potassium cobalt chloride KCoCl3, (10-10)-oriented film, about 12 Å thick (on the ordered crystal's own axes), with Rb for the outermost K | HISS | largest spin moment on one atom: 2.701 μB
rubidium lithium ruthenium fluoride RbLiRuF6 (P312) | r²SCAN | largest spin moment on one atom: 1.347 μB